Computed values

Pd7Cu [Fm-3m] / r²SCAN / formation energy from the elements -0.03 eV/atom
HfNbN₂ [P4/mmm, #123] / r²SCAN / formation energy from the elements -1.50 eV/atom
Pd₁₃Zn₃ [I4/mmm, #139] / r²SCAN / formation energy from the elements -0.26 eV/atom
orthorhombic perovskite CaCrO₃ / r2SCAN+U+rVV10 / formation energy from the elements -2.66 eV/atom
SnF2 [Fm-3m] / PBE0 / formation energy from the elements -2.16 eV/atom; vs expt.: SnF2 (monoclinic, C2/c): formation enthalpy -649 kJ/mol
Ca₇Zr₄ReO₁₆ [P1, #1] / r²SCAN / formation energy from the elements -3.22 eV/atom
InOF [Pmn21] / HSE06 / formation energy from the elements -2.04 eV/atom
TlBi₁₆Sc₁₅O₄₈ [R3, #146] / r²SCAN / formation energy from the elements -2.44 eV/atom
Zr₃Zn₅ [P4/mmm, #123] / r2SCAN+rVV10 / formation energy from the elements -0.23 eV/atom
Sr15ZnGe16O48 [I4mm], no spin / r2SCANh / formation energy from the elements -2.38 eV/atom
TmZr₂Pd₉ [P4/mmm, #123] / r²SCAN / formation energy from the elements -0.91 eV/atom
Hg₃TeS₂ [C2, #5] / r2SCANh / formation energy from the elements -0.22 eV/atom
Cu₂CdSiTe₂S₂ [C2, #5] / HSE06 / formation energy from the elements -0.45 eV/atom
Bi₁₄MoO₂₄ [P1, #1] / HSE06 / formation energy from the elements -1.22 eV/atom
AgCuZnSiTe₄ [I4̄, #82] / HSE06 / formation energy from the elements -0.28 eV/atom
Ba₅(BO₃)₃(CN) [C222₁, #20] / HSE06 / formation energy from the elements -2.57 eV/atom
MgNi3B2 [P6422] / r²SCAN / formation energy from the elements -0.39 eV/atom
CaIrB [Cmce, #64] / r²SCAN / formation energy from the elements -0.64 eV/atom
LiCu₇Ge₈O₈N₈ [Cm, #8] / r2SCANh / formation energy from the elements -0.71 eV/atom
Li₂CuCo₂O₆ [C2/m, #12] / r²SCAN / formation energy from the elements -1.39 eV/atom
Ba₈MgZn₁₅O₂₄ [Fmm2, #42] / r2SCANh / formation energy from the elements -2.10 eV/atom
CrB-type TaB / r²SCAN / formation energy from the elements -0.89 eV/atom
Sr₂La₂O₅ [R3̄m, #166] / r²SCAN / formation energy from the elements -3.34 eV/atom
ScNi₄In [F4̄3m, #216] / r²SCAN / formation energy from the elements -0.40 eV/atom
LiY(SO₄)₂ [I4̄, #82] / r²SCAN / formation energy from the elements -2.17 eV/atom
CuHgAuSnTe3S [Cm] / r2SCAN+rVV10 / formation energy from the elements -0.14 eV/atom
MgCdZn₂S₄ [I4̄2m, #121] / r²SCAN / formation energy from the elements -1.09 eV/atom
CaMoN₂ [P6₃/mmc, #194], non-spin-polarized / r²SCAN / formation energy from the elements -1.09 eV/atom
NaCuO [I4/mmm] / r2SCAN+U / formation energy from the elements -1.16 eV/atom
Sc₂Pd₅Ge₃ [Cmc2₁, #36] / r²SCAN / formation energy from the elements -0.75 eV/atom
ordered HgSe₀.₂S₀.₈ [R3m, #160] / r²SCAN / formation energy from the elements -0.21 eV/atom
BaSn₂O₃ [C2/c, #15] / r²SCAN / formation energy from the elements -1.97 eV/atom